Computed values

the reaction IrCl(CO)3* → IrCl(CO)2* + CO* on Ir(111) precovered with 11.6 Al per nm², 1.03 nm² cell; harmonic transition-state theory on rev-vdW-DF2 (remark: this method missed its lab check on clean surfaces' barriers; the surface itself rearranges; an adsorbed state may be short-lived; it may split as it lands; the search may have missed a lower arrangement of the layer; the path may rise further; only an estimate, as no saddle converged; may be too fast, as any rise to the separated fragments isn't counted; further bonds break past the saddle); base-10 logarithm of the forward reaction rate constant in s⁻¹ at 200 °C -9.6; base-10 logarithm of the forward reaction rate constant in s⁻¹ at 300 °C -5.8; base-10 logarithm of the forward reaction rate constant in s⁻¹ at 400 °C -3.1